Simulation summary

2H-silicon carbide; GGA-PBEsol; GH: 184.6 GPa; Young's modulus (Voigt–Reuss–Hill average): 433.6 GPa; mixing energy relative to Si and C in the P63/mmc structure: -286.4 meV per atom; ν_VRH: 0.174; aggregate compressional wave velocity VP: 12.07 km/s; aggregate shear-wave velocity VS: 7.579 km/s; vs observed: SiC (phase not stated): shear modulus = 187 GPa (ceramic), Poisson's ratio = 0.14 (ceramic), longitudinal speed of sound = 12099 m/s (ceramic), transverse speed of sound = 7.27 km/s; SiC (α, P63mc): Young's modulus = 410 GPa (ceramic)
monoclinic ordered Sn0.6Ge0.4 (space group #8), neutral point defect V_{Sn} (site 2 of 6), 30-atom cell, Ge-rich; MACE-MPA-0 (machine-learned potential); E_form: 0.6 eV